Computed values

free-standing (110)-cut membrane of rutile-structured SnO2 (P42/mnm) comprising 6 cationic layers, 2×1 cell, bare, 2 Ga_Sn + 1 V_O per 43 Å² cell, dopants in the second cation layer
functional: LDA on r2SCAN+rVV10 geometries
remark: the same calculation in r2SCAN+rVV10 missed its lab check
segregation energy of Ga from the film's middle, negative if favorable: 0.048 eV per Ga

unsupported (101) nanosheet comprising 6 cationic layers of t-Hf0.5Zr0.5O2 (P42/nmc), hkl for a, b, c = 3.6, 3.6, 5.2 Å, Hf and Zr on alternating planes, no adsorbates, 2 Ga_Hf and 1 V_O in each 45 Å² surface cell, dopants in the first subsurface cation layer
functional: LDA on r2SCAN+rVV10 geometries
remark: the same calculation in r2SCAN+rVV10 missed its lab check; the doped film is only metastable; the doped film is only metastable with the dopants in the middle
segregation energy of Ga from the film's middle, negative if favorable: -0.232 eV per Ga